compound; space group; theory; plasmonic quality −ε1/ε2 at 300 nm; reflectance at 300 nm [%]; transmittance of daylight through a film 10 nm thick [%]
tetragonal LiSbSn; #129; r2SCAN; 0.64; 49; 17